According to RPBE//r²SCAN+rVV10, the reaction HfI3* + F* + SiI4(g) → HfI4* + SiFI3(g) at the added Hf atom (originally bonded to 6 F) on HfF4(100) slab with one more HfF4 unit (surface unit cell of 1.52 nm²) (remark: not checked against measurements) has a reaction energy of the ligand's uptake of -0.17 eV.
At the rev-vdW-DF2//r²SCAN+rVV10 level, the reaction AlCl3* + TMEDA(g) → AlCl3(TMEDA)* (TMEDA = tetramethylethylenediamine) at a top Al atom (originally bonded to 3 O) on clean a-Al2O3 (surface unit cell of 1.11 nm²) (remark: not checked against measurements; a state may be metastable; crowded by its periodic images; one patch of a glass that a learned potential made) shows a reaction energy of the ligand's uptake of -0.84 eV.
According to ωB97M-V//r²SCAN+rVV10, the reaction Mg* + PEt3(g) → Mg(PEt3)* at a top Mg atom (originally bonded to 5 F) on (110) surface of MgF2 (surface unit cell of 1.58 nm²) (remark: not checked against measurements) has a reaction energy of the ligand's uptake of -1.64 eV.
According to ωB97M-V//r²SCAN+rVV10, the reaction Co(NMe3)* + NMe3(g) → Co(NMe3)2* at the added Co atom (originally bonded to 4 Cl) on CoCl2(10-14) slab with one more CoCl2 unit (surface unit cell of 1.49 nm²) (remark: not checked against measurements) has a reaction energy of the ligand's uptake of -0.69 eV.
According to ωB97M-V//r²SCAN+rVV10, the reaction Hf* + F* + H(Me2amd)(g) → Hf(Me2amd)* + HF(g) (Me2amd = N,N'-dimethylacetamidinate) at a top Hf atom (originally bonded to 6 F) on (-111) surface of HfF4 (surface unit cell of 1.78 nm²) (remark: not checked against measurements) has a reaction energy of the ligand's uptake of -0.63 eV.
At the ωB97M-V//r²SCAN+rVV10 level, the reaction Ti(dmae)* + Hdmae(g) → Ti(dmae)2* + H* (on O) (dmae = 2-dimethylaminoethoxide) at a top Ti atom (originally bonded to 5 O) on clean TiO2(110) (rutile) (surface unit cell of 1.15 nm²) (remark: not checked against measurements; a state may be metastable; crowded by its periodic images; sensitive to the slab's thickness) shows a reaction energy of the ligand's uptake of -0.34 eV.
At the r²SCAN+rVV10 level, the reaction Ni(CO)3* + CO(g) → Ni(CO)4* at the added Ni atom (originally bonded to 3 Ni) on Ni(111) with an adatom (surface unit cell of 1.30 nm²) (remark: not checked against measurements; a ligand lies nearer to the terrace than to the adatom; a state may be metastable) shows a reaction energy of the ligand's uptake of -1.30 eV.
At the RPBE//r²SCAN+rVV10 level, the reaction La* + Cl* + H(Me2amd)(g) → La(Me2amd)* + HCl(g) (Me2amd = N,N'-dimethylacetamidinate) at a top La atom (originally bonded to 8 Cl) on (10-10) surface of LaCl3 (surface unit cell of 1.96 nm²) (remark: not checked against measurements) shows a reaction energy of the ligand's uptake of 1.12 eV.
At the HSE06-D3(BJ)//r²SCAN+rVV10 level, the reaction Hf(OCH3)* + F* + CH3OH(g) → Hf(OCH3)2* + HF(g) at a top Hf atom (originally bonded to 6 F; already out on the surface, 6.3 Å from its lattice site) on fluorinated monoclinic HfO2(-111), with 18.3 F per nm² (in a rebuilt form of the surface, 1.31 nm² cell) (remark: not checked against measurements; includes a rearrangement of the surface; the surface has many rebuilt forms, and lower ones may exist; the surface is metastable, as it has a lower form) shows a reaction energy of the ligand's uptake of 0.15 eV.
According to rev-vdW-DF2//r²SCAN+rVV10, the reaction LaCl3(CO)* + CO(g) → LaCl3(CO)2* at a top La atom (originally bonded to 6 O) on clean h-La2O3(0001) (surface unit cell of 1.20 nm²) (remark: not checked against measurements; a state may be metastable; the last uptake includes an O atom's return to its site) has a reaction energy of the ligand's uptake of 0.05 eV.
At the rev-vdW-DF2//r²SCAN+rVV10 level, the reaction Zn* + PMe3(g) → Zn(PMe3)* at the added Zn atom (originally bonded to 5 F) on ZnF2(110) slab with one more ZnF2 unit (surface unit cell of 1.65 nm²) (remark: not checked against measurements; a state may be metastable) shows a reaction energy of the ligand's uptake of -1.90 eV.
According to RPBE//r²SCAN+rVV10, the reaction Co(acac)* + F* + Hacac(g) → Co(acac)2* + HF(g) at a top Co atom (originally bonded to 5 F) on CoF2(110) (1.25 nm² cell) (remark: not checked against measurements; crowded by its periodic images; its electronic state is in doubt) has a reaction energy of the ligand's uptake of 1.97 eV.